Relaxed structures from a DFT study of interstitial N at the threading screw (c-type) dislocation in GaN (P63mc)

They can include metastable forms and reference structures, such as a clean host or a free molecule. Learned potentials proposed many of the starting structures, and made any amorphous part.

The defect in the dipole's cell (Ga336N337, charge -1), relaxed in r2SCAN:
673
Lattice="17.5781 -19.2567 2.5678 20.6375 19.2567 -2.5087 0 0 10.3674" pbc="T T T"
N 15.411 13.265 -1.371
N 16.973 10.525 -1.327
N 23.312 10.567 -1.305
N 24.902 13.325 -1.292
N 20.141 10.551 -1.238
N 18.563 13.303 -1.18
N 21.731 13.322 -1.158
N 23.309 16.089 -0.989
Ga 13.745 8.701 -0.902
Ga 26.519 8.722 -0.897
N 20.144 16.076 -0.943
Ga 15.355 11.435 -0.78
Ga 24.902 6 -0.688
Ga 16.939 8.7 -0.672
Ga 23.321 8.732 -0.67
Ga 24.927 11.472 -0.734
Ga 15.336 5.952 -0.648
Ga 20.13 8.718 -0.593
Ga 18.539 11.455 -0.608
Ga 21.732 11.47 -0.594
Ga 16.953 14.194 -0.557
Ga 18.531 5.965 -0.503
Ga 21.719 5.981 -0.513
Ga 20.138 14.209 -0.453
Ga 23.329 14.219 -0.507
Ga 23.302 3.246 -0.351
N 4.26 3.245 -0.25
Ga 16.94 3.215 -0.321
Ga 20.126 3.227 -0.276
Ga 18.547 16.952 -0.236
Ga 21.722 16.963 -0.222
Ga 12.194 0.461 0.025
Ga 15.375 0.467 -0.004
Ga 18.554 0.47 0.008
Ga 21.721 0.483 0.012
Ga 24.867 0.512 -0.022
N 32.842 3.232 -0.02
N 7.5 3.235 0.062
N 9.267 0.389 0.237
Ga 2.644 2.29 0.231
Ga 23.385 -2.26 0.389
Ga 5.834 2.289 0.355
Ga 34.48 2.269 0.366
N 28.27 -3.198 0.537
Ga 13.821 -2.287 0.483
N 31.219 5.943 0.457
N 9.052 5.957 0.51
Ga 26.597 -2.212 0.644
Ga 31.285 2.243 0.622
N 29.564 3.157 0.622
N 10.617 8.712 0.71
N 29.653 8.72 0.724
N 29.799 -5.962 0.838
Ga 24.984 -5.003 0.798
N 8.951 -3.152 0.776
N 10.738 3.22 0.815
Ga 32.875 5.011 0.831
N 7.433 -5.932 0.917
Ga 12.241 -5.031 0.906
Ga 10.634 -2.248 0.939
Ga 9.051 2.388 0.878
Ga 7.395 5.037 0.878
N 28.056 5.953 0.91
N 12.216 5.952 0.982
Ga 10.649 -7.781 1.135
Ga 26.565 -7.776 1.097
N 13.786 8.705 1.054
N 26.483 8.727 1.06
Ga 28.145 -5.012 1.218
N 31.489 -3.268 1.182
Ga 8.984 7.787 1.16
N 15.384 11.45 1.174
N 24.9 11.494 1.222
N 5.823 -3.169 1.316
N 26.422 3.219 1.312
Ga 29.695 4.976 1.286
N 15.361 5.927 1.308
N 24.875 5.975 1.266
N 16.955 8.694 1.282
N 23.301 8.73 1.284
N 18.549 11.467 1.345
Ga 9.065 -4.992 1.361
N 13.79 3.142 1.446
Ga 10.579 5.03 1.4
N 21.709 5.957 1.441
N 20.128 8.712 1.36
N 21.721 11.484 1.36
N 16.974 14.223 1.397
N 23.312 14.251 1.448
Ga 7.479 -7.779 1.492
Ga 29.737 -7.791 1.468
N 34.572 -3.197 1.53
N 30.159 -0.515 1.498
N 18.537 5.94 1.451
Ga 12.158 7.795 1.55
Ga 28.112 7.786 1.531
N 20.139 14.237 1.501
Ga 29.839 -2.406 1.6
N 16.955 3.171 1.636
N 23.29 3.197 1.605
Ga 31.364 -5.092 1.721
N 7.17 -0.375 1.664
N 27.903 0.326 1.697
N 20.127 3.186 1.679
Ga 13.749 10.547 1.665
Ga 26.523 10.558 1.71
N 18.548 16.991 1.719
N 21.72 17.001 1.733
Ga 5.881 -5.037 1.784
N 4.182 -0.393 1.807
N 33.071 -0.428 1.843
Ga 28.02 2.259 1.803
Ga 26.503 5.072 1.8
Ga 24.919 7.819 1.841
Ga 7.403 -2.256 1.89
N 1.06 -0.413 1.853
N 36.146 -0.421 1.916
N 24.879 0.42 1.941
Ga 13.743 5.032 1.878
Ga 15.339 7.789 1.851
Ga 16.943 10.536 1.906
Ga 23.329 10.564 1.926
Ga 15.356 13.274 1.864
Ga 24.931 13.314 1.936
N 12.245 0.292 1.98
N 15.399 0.397 1.952
N 18.563 0.421 1.963
N 21.726 0.43 1.969
Ga 18.535 7.797 2.004
Ga 21.728 7.811 2.001
Ga 20.135 10.551 1.994
Ga 12.222 2.221 2.06
Ga 16.938 5.046 2.104
Ga 23.319 5.068 2.076
Ga 18.54 13.291 2.052
Ga 21.733 13.304 2.073
N 18.628 -16.017 2.247
Ga 4.26 -2.282 2.189
Ga 32.961 -2.321 2.167
N 2.636 2.353 2.187
Ga 20.13 5.057 2.164
Ga 23.327 16.056 2.239
N 15.423 -16.02 2.294
N 17.004 -2.338 2.281
N 20.19 -2.327 2.265
N 23.386 -2.325 2.349
N 29.205 0.206 2.306
Ga 8.809 0.344 2.311
Ga 15.369 2.29 2.323
Ga 24.897 2.319 2.263
N 34.49 2.337 2.327
N 5.814 2.381 2.305
Ga 20.129 16.044 2.286
N 13.83 -2.363 2.435
Ga 18.545 2.302 2.4
Ga 21.724 2.313 2.393
N 17.01 -13.286 2.497
N 20.219 -13.281 2.51
N 18.605 -5.073 2.488
N 21.802 -5.065 2.542
N 13.796 -13.29 2.641
N 18.609 -10.548 2.606
N 17.007 -7.816 2.63
N 20.209 -7.807 2.621
N 15.412 -5.085 2.584
N 26.602 -2.36 2.619
Ga 2.623 0.464 2.591
Ga 5.728 0.475 2.586
Ga 31.535 0.453 2.62
N 31.311 2.36 2.582
N 23.429 -13.283 2.695
N 15.403 -10.555 2.679
N 21.816 -10.543 2.689
Ga 16.989 -0.455 2.703
Ga 20.153 -0.445 2.705
Ga 23.314 -0.431 2.728
Ga 34.574 0.438 2.685
Ga 37.7 0.455 2.666
Ga 17.032 -16.971 2.795
N 13.807 -7.824 2.792
N 23.409 -7.801 2.765
N 24.997 -5.06 2.753
Ga 13.837 -0.461 2.756
Ga 26.443 -0.445 2.761
N 8.966 2.271 2.833
N 7.424 5.064 2.832
N 32.858 5.069 2.788
N 12.194 -10.551 2.901
N 25.016 -10.544 2.926
N 12.228 -5.097 2.859
N 10.678 -2.424 2.899
Ga 18.604 -3.204 2.981
Ga 21.786 -3.191 3.021
Ga 4.212 3.217 2.977
Ga 15.422 -14.226 3.115
Ga 18.613 -14.219 3.056
Ga 21.798 -14.216 3.149
N 10.607 -7.78 3.093
N 26.6 -7.79 3.054
Ga 15.436 -3.215 3.068
Ga 10.715 -0.538 3.111
N 9.03 7.774 3.119
Ga 17.016 -11.472 3.234
Ga 20.203 -11.464 3.241
Ga 17.022 -5.965 3.205
Ga 20.202 -5.952 3.188
N 28.194 -5.048 3.176
Ga 24.974 -3.177 3.202
Ga 32.899 3.178 3.197
N 29.637 4.995 3.244
Ga 15.427 -8.726 3.339
Ga 18.611 -8.713 3.258
Ga 21.795 -8.705 3.33
Ga 23.383 -5.943 3.323
N 9.01 -4.997 3.322
Ga 7.381 3.184 3.275
Ga 13.826 -11.478 3.378
Ga 23.385 -11.461 3.409
N 29.781 -7.789 3.425
Ga 13.848 -5.984 3.382
Ga 12.298 -3.247 3.365
N 10.624 4.975 3.362
N 7.434 -7.761 3.45
N 29.865 -2.424 3.521
N 12.2 7.76 3.508
N 28.068 7.779 3.488
Ga 12.234 -8.72 3.564
Ga 24.974 -8.703 3.551
Ga 26.553 -5.94 3.63
N 13.784 10.539 3.621
Ga 10.642 -11.493 3.667
Ga 10.653 -5.945 3.724
N 31.399 -5.066 3.674
N 5.848 -4.984 3.743
Ga 28.151 -3.205 3.746
N 27.914 2.272 3.75
Ga 8.978 5.933 3.735
Ga 31.285 5.914 3.676
N 26.488 10.557 3.666
N 7.432 -2.174 3.849
Ga 29.633 3.134 3.799
N 13.788 4.99 3.835
N 26.441 5.06 3.752
N 15.369 7.771 3.806
N 24.885 7.812 3.794
N 15.369 13.317 3.816
Ga 9.062 -8.71 3.894
Ga 28.146 -8.704 3.887
Ga 10.57 8.711 3.937
Ga 29.702 8.701 3.95
N 16.959 10.544 3.859
N 20.134 10.558 3.947
N 23.309 10.568 3.88
N 24.899 13.325 3.892
Ga 9.08 -3.172 3.981
N 12.236 2.177 4.006
Ga 10.563 3.142 4.008
N 23.288 5.047 4.029
N 18.543 7.786 3.957
N 21.715 7.802 3.953
N 18.543 13.32 4.006
N 21.722 13.327 4.027
Ga 29.734 -5.953 4.063
Ga 7.479 -5.939 4.144
N 32.97 -2.283 4.119
N 4.261 -2.234 4.146
N 16.955 5.016 4.058
N 20.124 5.033 4.117
Ga 28.112 5.942 4.135
Ga 29.682 -0.614 4.176
N 24.84 2.286 4.215
Ga 12.149 5.94 4.21
N 20.119 16.087 4.241
N 23.298 16.092 4.195
N 15.371 2.248 4.277
N 21.703 2.279 4.347
Ga 13.744 8.71 4.281
Ga 26.523 8.716 4.286
Ga 31.337 -3.259 4.433
N 18.541 2.267 4.354
Ga 15.339 11.468 4.4
Ga 24.927 11.471 4.449
Ga 5.9 -3.18 4.542
N 2.656 0.503 4.543
N 5.856 0.537 4.519
Ga 26.48 3.264 4.531
Ga 15.335 5.957 4.535
Ga 24.908 5.994 4.496
Ga 16.933 8.712 4.51
Ga 23.322 8.731 4.514
N 31.326 0.391 4.56
N 34.507 0.477 4.639
N 37.687 0.492 4.621
Ga 20.128 8.723 4.59
Ga 18.531 11.467 4.575
Ga 21.728 11.473 4.59
Ga 16.929 14.221 4.626
N 13.768 -0.512 4.712
N 16.961 -0.493 4.658
N 20.133 -0.484 4.659
N 23.274 -0.48 4.682
N 26.338 -0.492 4.714
Ga 13.735 3.204 4.668
Ga 18.53 5.97 4.68
Ga 21.72 5.983 4.67
Ga 20.127 14.217 4.73
Ga 23.324 14.22 4.676
N 17.033 -16.915 4.753
Ga 34.516 -3.227 4.757
Ga 23.304 3.249 4.832
N 18.588 -3.229 4.936
Ga 7.51 -0.406 4.904
Ga 27.923 0.53 4.935
N 4.256 3.245 4.934
Ga 16.94 3.217 4.863
Ga 20.126 3.23 4.908
Ga 18.515 16.963 4.949
N 18.614 -14.171 5.011
N 15.385 -3.237 5.025
N 21.79 -3.224 4.978
Ga 4.265 -0.45 5.042
Ga 21.708 16.965 4.961
N 15.416 -14.177 5.071
N 21.808 -14.162 5.103
N 20.207 -5.964 5.142
Ga 1.066 -0.461 5.085
Ga 32.89 -0.506 5.08
N 10.464 -0.409 5.091
N 17.009 -11.441 5.187
N 20.212 -11.434 5.195
N 18.609 -8.703 5.212
N 17.001 -5.971 5.159
N 24.995 -3.222 5.164
Ga 36.095 -0.475 5.151
Ga 12.193 0.462 5.209
Ga 15.373 0.468 5.181
Ga 18.55 0.472 5.193
Ga 21.71 0.487 5.201
Ga 24.834 0.523 5.174
N 7.498 3.235 5.246
N 32.809 3.2 5.163
N 13.806 -11.448 5.334
N 15.403 -8.709 5.293
N 21.814 -8.701 5.284
N 13.792 -5.971 5.339
N 23.413 -5.962 5.28
N 12.164 -3.213 5.328
N 23.413 -11.443 5.363
N 9.264 0.388 5.421
Ga 2.639 2.29 5.415
Ga 15.439 -16.058 5.521
Ga 18.617 -16.046 5.476
N 12.196 -8.713 5.521
N 25.017 -8.709 5.508
Ga 16.998 -2.286 5.51
Ga 20.183 -2.279 5.494
Ga 5.832 2.289 5.539
N 10.605 -11.482 5.624
N 26.618 -5.946 5.59
Ga 23.368 -2.261 5.575
Ga 34.458 2.259 5.552
N 31.223 5.95 5.636
Ga 17.016 -13.302 5.727
Ga 20.199 -13.292 5.74
N 10.59 -5.944 5.683
Ga 18.605 -5.036 5.718
N 28.238 -3.155 5.707
Ga 13.819 -2.287 5.667
N 9.052 5.959 5.694
Ga 18.607 -10.544 5.837
N 28.195 -8.719 5.845
Ga 15.42 -5.044 5.815
Ga 21.792 -5.026 5.771
Ga 26.545 -2.241 5.818
Ga 31.24 2.221 5.797
N 29.565 3.19 5.766
Ga 13.832 -13.311 5.869
Ga 23.38 -13.295 5.922
Ga 15.421 -10.553 5.909
Ga 21.794 -10.538 5.918
N 9.019 -8.711 5.85
Ga 17.015 -7.795 5.861
Ga 20.202 -7.786 5.852
N 10.618 8.716 5.893
N 29.654 8.72 5.907
Ga 13.828 -7.802 6.021
Ga 23.389 -7.78 5.995
N 29.781 -5.942 6.02
Ga 24.973 -5.01 5.987
N 8.949 -3.153 5.96
N 10.737 3.219 5.999
Ga 32.864 4.998 6.015
Ga 12.232 -10.562 6.126
N 7.431 -5.933 6.101
Ga 12.24 -5.031 6.09
Ga 10.633 -2.249 6.123
Ga 9.05 2.387 6.062
Ga 7.394 5.038 6.062
N 28.06 5.954 6.092
Ga 24.979 -10.543 6.154
N 12.216 5.952 6.166
N 13.787 8.706 6.237
N 26.483 8.726 6.242
Ga 10.648 -7.783 6.319
Ga 26.568 -7.766 6.282
Ga 8.985 7.789 6.344
Ga 28.148 -4.964 6.403
N 31.336 -3.134 6.386
N 24.884 5.965 6.449
N 15.387 11.452 6.353
N 24.901 11.493 6.405
Ga 9.063 -4.993 6.545
N 5.818 -3.169 6.5
N 26.462 3.19 6.486
Ga 29.707 4.988 6.464
N 15.362 5.926 6.492
N 16.956 8.693 6.464
N 20.13 8.711 6.543
N 23.305 8.726 6.467
N 18.551 11.467 6.528
N 21.724 11.481 6.543
N 13.792 3.142 6.63
Ga 10.579 5.03 6.583
N 18.539 5.938 6.635
N 21.714 5.953 6.624
N 16.982 14.228 6.58
N 23.316 14.25 6.631
Ga 7.479 -7.782 6.676
Ga 29.734 -7.773 6.651
N 34.513 -3.161 6.715
Ga 12.158 7.796 6.733
Ga 28.113 7.786 6.713
N 20.145 14.236 6.683
Ga 29.728 -2.103 6.81
N 7.165 -0.376 6.849
N 16.958 3.17 6.82
N 23.31 3.189 6.789
Ga 13.752 10.547 6.848
Ga 31.313 -5.01 6.89
N 28.24 0.374 6.93
N 20.135 3.183 6.863
Ga 26.523 10.556 6.893
N 18.573 16.996 6.901
N 21.731 17.001 6.915
Ga 5.879 -5.037 6.968
N 1.031 -0.409 7.038
N 4.171 -0.392 6.991
N 32.84 -0.357 7.046
Ga 28.109 2.312 6.972
Ga 26.514 5.059 6.976
Ga 15.34 7.789 7.034
Ga 24.923 7.812 7.023
Ga 15.369 13.27 7.043
Ga 7.399 -2.257 7.074
N 36.068 -0.408 7.104
N 29.553 -0.207 7.082
N 15.403 0.396 7.136
N 18.573 0.42 7.148
N 24.954 0.421 7.131
Ga 13.744 5.032 7.061
Ga 16.946 10.534 7.087
Ga 23.332 10.56 7.109
Ga 24.933 13.313 7.119
N 12.246 0.292 7.164
N 21.754 0.428 7.156
Ga 12.223 2.221 7.244
Ga 18.537 7.795 7.187
Ga 21.731 7.808 7.184
Ga 20.137 10.549 7.176
Ga 18.547 13.289 7.234
Ga 16.94 5.046 7.288
Ga 20.133 5.055 7.347
Ga 23.325 5.063 7.26
Ga 21.738 13.302 7.256
N 18.62 -16.02 7.432
Ga 4.254 -2.282 7.373
N 20.199 -2.326 7.45
Ga 32.892 -2.268 7.351
N 2.626 2.353 7.371
Ga 23.334 16.054 7.422
N 15.406 -16.03 7.479
N 17.008 -2.338 7.465
N 23.406 -2.32 7.534
Ga 8.806 0.342 7.494
Ga 15.371 2.289 7.507
Ga 24.927 2.32 7.451
N 5.809 2.38 7.488
N 34.44 2.352 7.509
Ga 20.144 16.041 7.469
N 13.831 -2.363 7.619
Ga 18.551 2.302 7.584
Ga 21.737 2.312 7.577
N 17.005 -13.29 7.682
N 20.217 -13.281 7.695
N 18.608 -5.072 7.672
N 21.809 -5.061 7.726
N 13.789 -13.301 7.826
N 18.609 -10.548 7.79
N 17.007 -7.816 7.814
N 20.211 -7.805 7.805
N 15.413 -5.085 7.768
N 26.647 -2.338 7.792
Ga 2.607 0.463 7.773
Ga 5.721 0.474 7.769
Ga 37.658 0.455 7.847
N 31.197 2.441 7.785
N 23.429 -13.282 7.88
N 15.401 -10.558 7.863
N 21.817 -10.541 7.873
N 25.011 -5.04 7.943
Ga 13.839 -0.461 7.94
Ga 16.995 -0.454 7.887
Ga 20.17 -0.444 7.889
Ga 23.36 -0.427 7.913
Ga 26.574 -0.426 7.918
Ga 31.243 0.528 7.859
Ga 34.461 0.451 7.853
Ga 17.021 -16.973 7.981
N 13.808 -7.824 7.975
N 23.414 -7.793 7.95
N 12.229 -5.097 8.043
N 8.963 2.269 8.016
N 7.423 5.063 8.015
N 32.843 5.074 7.97
N 12.195 -10.55 8.083
N 25.018 -10.538 8.111
N 10.679 -2.424 8.082
Ga 18.61 -14.22 8.241
N 26.608 -7.774 8.239
Ga 18.61 -3.202 8.165
Ga 21.801 -3.185 8.205
Ga 4.206 3.215 8.16
Ga 15.417 -14.232 8.3
Ga 21.797 -14.215 8.332
N 10.607 -7.78 8.276
Ga 15.438 -3.215 8.252
Ga 10.715 -0.538 8.293
N 9.029 7.771 8.302
Ga 17.015 -11.475 8.418
Ga 20.203 -11.463 8.426
Ga 18.612 -8.713 8.442
Ga 17.024 -5.965 8.389
Ga 20.207 -5.949 8.371
N 28.225 -5.01 8.366
Ga 25.012 -3.152 8.394
Ga 32.848 3.182 8.389
N 29.621 5.032 8.432
Ga 15.427 -8.728 8.523
Ga 21.799 -8.701 8.514
Ga 23.394 -5.932 8.507
N 9.011 -4.998 8.505
Ga 12.3 -3.247 8.548
Ga 7.378 3.182 8.458
N 10.623 4.974 8.545
Ga 13.823 -11.484 8.562
Ga 23.387 -11.458 8.592
N 7.434 -7.762 8.634
N 29.785 -7.782 8.609
Ga 13.85 -5.983 8.566
Ga 12.235 -8.72 8.747
Ga 24.981 -8.694 8.733
N 12.199 7.755 8.691
N 28.063 7.794 8.671
Ga 10.645 -11.489 8.85
Ga 26.575 -5.917 8.809
N 31.416 -5.059 8.84
N 29.969 -2.284 8.825
N 13.79 10.526 8.804
N 26.488 10.562 8.849
Ga 10.654 -5.945 8.907
N 5.849 -4.985 8.926
Ga 28.261 -3.165 8.946
N 27.897 2.324 8.92
N 26.434 5.071 8.93
Ga 8.977 5.931 8.918
Ga 31.28 5.928 8.864
N 7.435 -2.175 9.032
Ga 29.609 3.2 9.036
N 13.788 4.988 9.019
N 15.371 7.765 8.99
N 24.884 7.816 8.977
Ga 9.062 -8.71 9.077
Ga 28.15 -8.698 9.07
N 18.548 7.779 9.14
N 21.717 7.799 9.137
Ga 10.569 8.706 9.12
Ga 29.7 8.707 9.134
Ga 29.754 -5.946 9.247
Ga 9.082 -3.173 9.164
N 12.236 2.177 9.19
Ga 10.562 3.141 9.191
N 16.956 5.014 9.242
N 23.287 5.045 9.213
Ga 7.48 -5.94 9.327
N 4.266 -2.234 9.328
N 33.025 -2.249 9.3
N 20.125 5.029 9.3
Ga 28.097 5.964 9.321
N 24.841 2.287 9.401
Ga 12.148 5.936 9.393
N 15.371 2.247 9.461
N 18.541 2.265 9.538
N 21.703 2.276 9.529
Ga 31.414 -3.27 9.608
Ga 5.904 -3.181 9.724
N 2.667 0.505 9.724
N 5.861 0.537 9.701
Ga 26.46 3.287 9.729
N 16.964 -0.493 9.841
N 20.139 -0.484 9.841
N 31.503 0.543 9.777
N 34.577 0.507 9.798
N 37.714 0.498 9.797
N 17.011 -16.914 9.937
Ga 34.547 -3.226 9.943
Ga 29.914 -0.554 9.862
N 13.77 -0.512 9.895
N 23.292 -0.48 9.862
N 26.388 -0.475 9.86
Ga 13.734 3.202 9.852
Ga 27.975 0.58 9.992
N 18.593 -3.229 10.12
Ga 7.513 -0.405 10.087
N 18.608 -14.173 10.195
N 15.387 -3.237 10.208
N 21.801 -3.221 10.162
Ga 4.272 -0.45 10.224
N 15.407 -14.18 10.255
N 21.805 -14.164 10.286
N 17.002 -5.97 10.343
N 20.21 -5.963 10.326
Ga 1.082 -0.461 10.265
Ga 32.996 -0.483 10.258
Ga 36.132 -0.469 10.326
N 10.466 -0.409 10.273
N 17.007 -11.443 10.371
N 20.211 -11.435 10.379
N 18.609 -8.703 10.395
N 25.032 -3.202 10.355
N 13.803 -11.448 10.517
N 23.412 -11.444 10.546
N 15.403 -8.71 10.477
N 21.816 -8.7 10.468
N 13.794 -5.97 10.522
N 23.421 -5.955 10.464
N 12.165 -3.212 10.511
Ga 15.412 -16.062 10.705
Ga 18.604 -16.049 10.659
N 12.197 -8.711 10.704
N 25.016 -8.712 10.69
Ga 17.001 -2.286 10.693
Ga 20.189 -2.279 10.676
N 10.604 -11.472 10.808
N 26.619 -5.957 10.767
Ga 17.01 -13.305 10.91
Ga 20.196 -13.294 10.923
N 10.591 -5.943 10.867
Ga 18.607 -5.036 10.901
Ga 18.606 -10.545 11.02
N 9.02 -8.707 11.034
N 28.195 -8.725 11.028
Ga 17.015 -7.795 11.044
Ga 20.203 -7.785 11.035
Ga 15.422 -5.044 10.998
Ga 21.796 -5.025 10.954
Ga 13.824 -13.313 11.051
Ga 23.378 -13.297 11.105
Ga 15.42 -10.554 11.092
Ga 21.793 -10.538 11.101
Ga 13.829 -7.801 11.205
Ga 23.39 -7.777 11.178
Ga 12.233 -10.559 11.311
Ga 24.977 -10.546 11.337
